Simulation summary

Crystal & Space group & Case & Method & Electron affinity [eV] \\
\hline
MgZn3S4 & Pm & (001) surface, ending in ZnS over ZnS and MgS, from the bulk band edges & HSE06 hybrid DFT & 3.31 \\
BaCu2O3 & Cmmm & (101) surface, ending in BaCu2O3 over BaCu2O3, from the bulk band edges & r2SCAN meta-GGA & 3.07 \\
barium tetragermanate(10$\bar{1}$0) slab & P321, no. 150 & O-terminated, with GeO beneath, from the bulk band edges & HSE06 hybrid DFT & 4.06 \\
NaMo6Cl13 & P-1 & (001) surface, ending in Cl over Cl and Cl, from the bulk band edges & r2SCAN+U+rVV10 & 3.91 \\